Compound  Space group  System  Theory  Remark  Result
tetragonal Cu2CaSiO4  I-42m  -  DFT-HSE06  doubtful: it relaxed to a cell whose proportions differ from the given one's by over 8%  bulk modulus K 103 GPa
Hg4PbSe4Te  Imm2  -  r2SCAN+rVV10  -  V/N 32.0 Å^3/atom
orthorhombic ordered Sc0.25In0.5Al0.25N  Cmmm  at p = 1.5 GPa  RS-DDH  -  theoretical bandgap energy 2.05 eV
monoclinic ordered Sc0.4In0.4Ga0.2N  C2/m  -  DFT-r2SCAN  -  crystal density 6.620 g/cm3; mean nearest-neighbour (NN) spacing 2.207 Å; a-axis lattice constant 10.63 Å; b 3.200 Å; c-axis length 7.790 Å; β (conventional cell) 119.6 degrees
As2S2Se  R3m  -  rev-vdW-DF2  doubtful: two programs disagree under rev-vdW-DF2  hole effective mass (harmonic mean over directions) 0.618 m₀
SnFBr  C2/m  at 8 GPa  vdW-DF  -  theoretical bandgap energy 2.21 eV
tetragonal ordered In0.4Ga0.2Al0.4P  I-4m2  -  GW (G0W0 from HSE06)  -  theoretical bandgap energy 2.26 eV
ScSbSe3  P21/m  +1% uniaxial strain along [100]  rVV10  without LO-TO splitting  maximum zone-center phonon frequency (no LO-TO splitting) 246 cm^-1
tetragonal MgCa2NAs  P4/mmm  -  DFT (LDA)  without LO-TO splitting  maximum zone-center phonon frequency (no LO-TO splitting) 571 cm^-1
AgCu2Ga  P4/mmm  -  MACE-MPA-0 (machine-learned potential)  -  lowest zone-center optical phonon frequency (negative if imaginary) 65.32 cm^-1
RbF2  I4/mmm  +2% uniaxial strain along [100]  DFT-HSE06  -  lowest zone-center optical phonon frequency (negative if imaginary) -34.02 cm^-1
tetragonal MoW2  P4/mmm  -  optB88-vdW  -  D(E) averaged from about 0.2 eV below to about 0.2 eV above EF 0.517 states/eV per atom
Ca2AuAs  R3m  on the lattice of Ba2AuAs  DFT-PBEsol  -  theoretical bandgap energy 0.98 eV
tetragonal lead dioxide (PbO2)  I41/amd  -  DFT-PBEsol  -  lowest zone-center optical phonon frequency (negative if imaginary) 84.31 cm^-1
orthorhombic ordered Sn0.25Ge0.75O2  Cmmm  -  DFT-PBEsol  -  Debye temperature from elastic wave velocities 654.6 K
cubic GaRuGe  F-43m  -  DFT-HSE06  -  V/N 16.5 Å^3/atom
MnPdNi2  C2/m  -  r2SCAN+rVV10  -  D(E) averaged from about 0.4 eV below to about 0.4 eV above EF 0.626 states/eV per atom; spin polarization around the Fermi energy -41.68 %; largest local magnetic moment (spin contribution) 3.840 μB
monoclinic Ga3CuY2  Cm  -  WC  -  D(E) averaged from about 0.2 eV below to about 0.2 eV above EF 0.638 states/eV per atom
Sr3CaS2O2  Cmmm  -  MS-PBEl  -  V/N 22.9 Å^3/atom
trigonal ordered In0.5Ga0.5P0.5As0.5  P3m1  -  DFT-PBEsol  without LO-TO splitting  maximum zone-center phonon frequency (no LO-TO splitting) 353 cm^-1
TiMoNi  I4mm  -  AM05  -  V/N 13.6 Å^3/atom
rhombohedral SnIn2MgO6  R3  uniaxial strain ∥ [1-100]: +0.5%  r2SCAN+D3(BJ)  -  mean electronic dielectric constant ε∞ 4.023; mean long-wavelength refractive index 2.006
trigonal TiBaP2S8  P-3  biaxially strained by +3% in the (0001) plane  DFT-r2SCAN  -  theoretical minimum direct energy gap 1.136 eV
tetragonal CuNb  P4/mmm  -  AM05  -  D(E) averaged from about 0.2 eV below to about 0.2 eV above EF 0.887 states/eV per atom; average vF 5.020 10⁵ m/s; ħω_p (directional average) 7.509 eV; Drude ħω_p (ab-plane component) 8.353 eV; ħω_p,c 5.441 eV; mean ρ0 × λ over crystal directions 5.680 10⁻¹⁶ Ω m²